Ti2NbN3 [I4/mmm] | PET-OMAD-S (machine-learned potential) | lowest optical phonon frequency at Γ (imaginary shown as negative) -110.8 1/cm
Sn2HfNbO6 [Fm-3m] | MACE-MPA-0 (machine-learned potential) | lowest optical phonon frequency at Γ (imaginary shown as negative) -136.9 1/cm
Na3Hg [Fm-3m], under an applied pressure of 6 GPa | PBEsol | lowest optical phonon frequency at Γ (imaginary shown as negative) 107.9 1/cm
β-Sn [I4_1/amd], -2.4% [110] uniaxial strain | PBEsol | lowest optical phonon frequency at Γ (imaginary shown as negative) 49.89 1/cm
marcasite-type FeP2 | PBEsol | lowest optical phonon frequency at Γ (imaginary shown as negative) 209.6 1/cm
Cd2SSe [P-6m2], +2.4% (0001) biaxial strain | PBEsol+D3 | lowest optical phonon frequency at Γ (imaginary shown as negative) 52.52 1/cm
Ru4GeSi3 [R3], -1% (0001) biaxial strain | PBEsol | lowest optical phonon frequency at Γ (imaginary shown as negative) 151.6 1/cm
HfZrSe4 [I-4m2], under an applied pressure of 4.5 GPa | MACE-MPA-0 (machine-learned potential) | lowest optical phonon frequency at Γ (imaginary shown as negative) 31.82 1/cm
ZrTa2 [Fd-3m] | r2SCAN | lowest optical phonon frequency at Γ (imaginary shown as negative) -41.03 1/cm
InBi [P4/nmm] | PBE | lowest optical phonon frequency at Γ (imaginary shown as negative) 41.68 1/cm
Pb2CGe [P-4m2] | MACE-MPA-0 (machine-learned potential) | lowest optical phonon frequency at Γ (imaginary shown as negative) 57.35 1/cm
Cd6S3Se2Te [P2/m] | PET-OMat-S (machine-learned potential) | lowest optical phonon frequency at Γ (imaginary shown as negative) -130.8 1/cm
Ba2ZrTiO6 [Fm-3m], at 7.5 GPa | PBE | lowest optical phonon frequency at Γ (imaginary shown as negative) 110.6 1/cm | average electronic part of the relative permittivity 5.602 | mean long-wavelength refractive index 2.367 | birefringence (ne − no) 0.000
ScGaO3 [C2/m] | SevenNet-0 (machine-learned potential) | lowest optical phonon frequency at Γ (imaginary shown as negative) 88.55 1/cm
MgNbMo2 [P2/m] | PBEsol | lowest optical phonon frequency at Γ (imaginary shown as negative) 113.6 1/cm
Na2LiF3 [P-3m1], -1% biaxial strain in the (0001) plane | PET-OMAD-S (machine-learned potential) | lowest optical phonon frequency at Γ (imaginary shown as negative) 130.3 1/cm
Mg2Cd2Se3Te [P3m1] | PBEsol | lowest optical phonon frequency at Γ (imaginary shown as negative) 25.52 1/cm
CoPtAgAl [P4mm] | SevenNet-l3i5 (machine-learned potential) | lowest optical phonon frequency at Γ (imaginary shown as negative) 75.27 1/cm
GaAlPSb [Pmm2], -2% (010) biaxial strain | PET-OMat-S+D3(BJ) (machine-learned potential) | lowest optical phonon frequency at Γ (imaginary shown as negative) 64.75 1/cm
TaOS [Cmmm] | SevenNet-0 (machine-learned potential) | lowest optical phonon frequency at Γ (imaginary shown as negative) 40.40 1/cm
CaVSi [P4/nmm] | MACE-MPA-0 (machine-learned potential) | lowest optical phonon frequency at Γ (imaginary shown as negative) 78.93 1/cm
PbTi2HfO6 [R32] | SevenNet-l3i5 (machine-learned potential) | lowest optical phonon frequency at Γ (imaginary shown as negative) -199.1 1/cm
Zn3InPAs2 [P-6m2] | PET-OMAD-S (machine-learned potential) | lowest optical phonon frequency at Γ (imaginary shown as negative) -58.60 1/cm
delafossite CuInO2 [R-3m] | PBEsol | lowest optical phonon frequency at Γ (imaginary shown as negative) 125.4 1/cm